Computed values

Task: estimate the r²SCAN + Boltzmann transport with a constant mean free path result for the strontium nickel germanide SrNiGe2 (Cmcm) (r2SCAN cell and atomic positions, with b > a > c) (remark: this method missed its lab check; so anisotropic that a polycrystal's value can lie far from the mean).
Answer: apparent carrier density from the size of the mean Hall coefficient at 295 K 6.78 ×10²² cm⁻³ and Hall mobility at 295 K per nm of mean free path 0.668 cm²/(V s)

Task: estimate the LAK + Boltzmann transport with a constant mean free path result for the hafnium nickel phosphide HfNiP (Pnma) (geometry optimized at the r²SCAN level, axis convention b < a < c) (remark: the same calculation in r2SCAN missed its lab check).
Answer: apparent carrier density from the size of the mean Hall coefficient at 295 K 2.93 ×10²² cm⁻³ and Hall mobility at 295 K per nm of mean free path 1.04 cm²/(V s)

Task: estimate the r²SCAN + Boltzmann transport with a constant mean free path result for fluorite-type niobium dihydride (Fm-3m) (r2SCAN-optimized geometry) (remark: this method missed its lab check).
Answer: apparent carrier density from the size of the mean Hall coefficient at 295 K 4.59 ×10²² cm⁻³ and Hall mobility at 295 K per nm of mean free path 1.67 cm²/(V s)

Task: estimate the r²SCAN + Boltzmann transport with a constant mean free path result for the hafnium osmium silicide HfOsSi (Ima2) (r2SCAN cell and atomic positions, with b > a > c) (remark: this method missed its lab check; so anisotropic that a polycrystal's value can lie far from the mean).
Answer: apparent carrier density from the size of the mean Hall coefficient at 295 K 1.17 ×10²² cm⁻³ and Hall mobility at 295 K per nm of mean free path 1.59 cm²/(V s)

Task: estimate the HSE06 + Boltzmann transport with a constant mean free path result for the Ni-Bi compound NiBi3 (Pnma) (geometry optimized at the r²SCAN level, axis convention b < a < c) (remark: the same calculation in r2SCAN missed its lab check; without dispersion, so weakly bound layers or chains may lie too far apart; so anisotropic that a polycrystal's value can lie far from the mean).
Answer: apparent carrier density from the size of the mean Hall coefficient at 295 K 1.65 ×10²² cm⁻³ and Hall mobility at 295 K per nm of mean free path 1.65 cm²/(V s)

Task: estimate the PBEsol + Boltzmann transport with a constant mean free path result for Al3Ir (P63/mmc) (r2SCAN structure) (remark: the same calculation in r2SCAN missed its lab check).
Answer: apparent carrier density from the size of the mean Hall coefficient at 295 K 1.96 ×10²² cm⁻³ and Hall mobility at 295 K per nm of mean free path 1.34 cm²/(V s)

Q: What does LAK + Boltzmann transport with a constant mean free path give for the yttrium palladium silicide YPdSi (Pmmn) (after r2SCAN structural relaxation, unit cell with a < c < b) (remark: the same calculation in r2SCAN missed its lab check; so anisotropic that a polycrystal's value can lie far from the mean)?
A: The apparent carrier density from the size of the mean Hall coefficient at 295 K is 1.50 ×10²² cm⁻³ and the Hall mobility at 295 K per nm of mean free path is 1.61 cm²/(V s).

Task: estimate the PBEsol + Boltzmann transport with a constant mean free path result for orthorhombic copper germanium selenide (Imm2) (after r2SCAN structural relaxation, unit cell with a < c < b) (remark: the same calculation in r2SCAN missed its lab check; it has a gap, or nearly one, in some functional, so may be no metal; so anisotropic that a polycrystal's value can lie far from the mean).
Answer: apparent carrier density from the size of the mean Hall coefficient at 295 K 0.306 ×10²² cm⁻³ and Hall mobility at 295 K per nm of mean free path 2.10 cm²/(V s)

Q: What does LAK + Boltzmann transport with a constant mean free path give for the zirconium cobalt arsenide Zr6CoAs2 (P-62m) (r2SCAN-optimized geometry) (remark: the same calculation in r2SCAN missed its lab check; so anisotropic that a polycrystal's value can lie far from the mean)?
A: The apparent carrier density from the size of the mean Hall coefficient at 295 K is 2.00 ×10²² cm⁻³ and the Hall mobility at 295 K per nm of mean free path is 1.96 cm²/(V s).

Task: estimate the r²SCAN with spin–orbit coupling + Boltzmann transport with a constant mean free path result for the indium sulfide In3S4 (Fd-3m) (r2SCAN-optimized geometry) (remark: the same calculation in r2SCAN missed its lab check).
Answer: apparent carrier density from the size of the mean Hall coefficient at 295 K 0.697 ×10²² cm⁻³ and Hall mobility at 295 K per nm of mean free path 3.76 cm²/(V s)

Task: estimate the PBEsol + Boltzmann transport with a constant mean free path result for YNiSi (Pnma) (r2SCAN structure, axes b < a < c) (remark: the same calculation in r2SCAN missed its lab check; so anisotropic that a polycrystal's value can lie far from the mean).
Answer: apparent carrier density from the size of the mean Hall coefficient at 295 K 3.03 ×10²² cm⁻³ and Hall mobility at 295 K per nm of mean free path 1.31 cm²/(V s)

Q: What does HSE06 + Boltzmann transport with a constant mean free path give for PbTaSe2 (P-6m2) (r2SCAN structure) (remark: the same calculation in r2SCAN missed its lab check; the lattice has imaginary phonons at 295 K in one or more functionals; so anisotropic that a polycrystal's value can lie far from the mean)?
A: The apparent carrier density from the size of the mean Hall coefficient at 295 K is 1.39 ×10²² cm⁻³ and the Hall mobility at 295 K per nm of mean free path is 2.31 cm²/(V s).

Task: estimate the LAK + Boltzmann transport with a constant mean free path result for the Co-Zn compound CoZn13 (C2/m) (r2SCAN-optimized geometry, lattice parameters a > b > c) (remark: the same calculation in r2SCAN missed its lab check).
Answer: apparent carrier density from the size of the mean Hall coefficient at 295 K 2.33 ×10²² cm⁻³ and Hall mobility at 295 K per nm of mean free path 1.40 cm²/(V s)

Q: What does HSE06 + Boltzmann transport with a constant mean free path give for B2 LaMg (Pm-3m) (r2SCAN structure) (remark: the same calculation in r2SCAN missed its lab check)?
A: The apparent carrier density from the size of the mean Hall coefficient at 295 K is 8.08 ×10²² cm⁻³ and the Hall mobility at 295 K per nm of mean free path is 0.471 cm²/(V s).

Q: What does r²SCAN + Boltzmann transport with a constant mean free path give for B2 ScRh (Pm-3m) (r2SCAN structure) (remark: this method missed its lab check; the bands' parts of the mean Hall coefficient nearly cancel, so unequal scattering could change even its sign)?
A: The apparent carrier density from the size of the mean Hall coefficient at 295 K is 4.06 ×10²² cm⁻³ and the Hall mobility at 295 K per nm of mean free path is 0.881 cm²/(V s).

Task: estimate the PBEsol + Boltzmann transport with a constant mean free path result for RuSn2 (I4/mcm) (r2SCAN structure) (remark: the same calculation in r2SCAN missed its lab check).
Answer: apparent carrier density from the size of the mean Hall coefficient at 295 K 4.96 ×10²² cm⁻³ and Hall mobility at 295 K per nm of mean free path 1.18 cm²/(V s)